DFT results

Task: estimate the r2SCAN meta-GGA result for CaY₃Rh₈ (R3m).
Answer: EFG V_zz (Ca) -0.03 ×10²¹ V/m²

Q: What does r2SCAN meta-GGA give for Pd₃In₂Ga₂ (Immm)?
A: The cell volume per atom is 17.6 Å3/atom.

Task: estimate the r2SCAN meta-GGA result for Ca2Pt3O8 (C2/m).
Answer: average net Bader charge per Ca atom 1.63 e, average net Bader charge per Pt atom 1.58 e and average net Bader charge per O atom -1.00 e

Task: estimate the r2SCAN shifted to the HSE06 gap result for CaZn₂TcN₄ (Pmn2₁).
Answer: refractive index in the long-wavelength limit 2.89, clamped-ion dielectric permittivity ε(∞) 8.37, index of refraction at 589 nm 2.21, long-wavelength birefringence 0.116, refractive-index anisotropy at 589 nm 0.799 and threshold energy for direct absorption of 1 per micrometer 1.51 eV

Q: What does r2SCAN+rVV10 give for Rb₂Pa₂NpSe₆ (C2/m)?
A: The average Bader volume per Rb atom is 29.5 Å^3, the average Bader volume per Pa atom is 22.5 Å^3, the average Bader volume per Np atom is 22.4 Å^3 and the average Bader volume per Se atom is 38.8 Å^3.

Task: estimate the r2SCAN+rVV10 result for Ra₂AtBrF₂ (P4mm).
Answer: energy offset between the first and second valence bands 0.00 eV

Q: What does r2SCAN meta-GGA give for Sr2PdGa3Sn4 (P-4m2)?
A: The real part of the dielectric function at 633 nm is -1.5 and the imaginary part of the relative permittivity at 633 nm is 22.

Task: estimate the r2SCAN meta-GGA result for La₂YGe₂ (P4/mbm).
Answer: average net Bader charge per La atom 1.29 e, average net Bader charge per Y atom 1.19 e and average net Bader charge per Ge atom -1.88 e